Computed values

YZrI6 [P-62m] | r²SCAN+rVV10 | density 4.79 g/cm³ | energy above competing phases 15 meV/atom | cohesive energy 3.73 eV/atom
TeOBrCl3 [P1] | optB86b-vdW | formation energy -0.58 eV per atom
FeCrO4 [I41md] | PBE+U | volume 10.0 Å³ per atom
GdThSbO2 [Cmce] | r2SCAN meta-GGA | largest atomic moment 6.87 μB | magnetisation 0.00 T | lead of parallel spins over the best other order -4 meV per magnetic atom
LiLuGeO4 [I-4] | r2SCAN meta-GGA | volume 11.1 Å³ per atom
MnCrO4 [I41md] | r²SCAN+rVV10 | net magnetic moment 0.83 μB per atom [experiment: Mn0.5Cr0.5O2 (alloy, orthorhombically distorted rutile, CaCl2 type, Pnnm): saturation moment per atom = 0.107 μB]
VPdIn [P63/mmc] | DFT (PBE) | volume 17.2 Å³ per atom
K2Co2O5 [R32] | r²SCAN+U | calculated least direct gap 1.68 eV
SrAgP [P63/mmc] | HSEsol | calculated least direct gap 0.95 eV | density 5.55 g/cm³ | energy above competing phases -75 meV/atom
Cu3Co3O8 [C2221] | r2SCAN meta-GGA | net magnetic moment 0.00 μB per atom
Cs2RbHgF5 [Cmmm] | r2SCAN meta-GGA | formation energy -2.48 eV per atom
Ra(N3)2 (radium azide) [C2/c] | r2SCAN meta-GGA | density 4.00 g/cm³ | energy above competing phases 59 meV/atom | cohesive energy 4.48 eV/atom